Calculated properties

- Ir(111) (clean surface), surface Ir atom (bonded to 9 Ir, and to B of the adsorbate; 0.1 Å above the adsorbate-free surface's top heavy atom) beside reacted BMe3 (split into C2H6B (on Ir) and CH3 (on Ir)), adsorbate coverage of 0.98 per nm²: r²SCAN+rVV10 (remark: other products may be lower) shortest Ir–Ir bond length 2.70 angstrom, longest Ir–Ir bond 2.76 angstrom, Ir–B bond length to the adsorbate 2.17 angstrom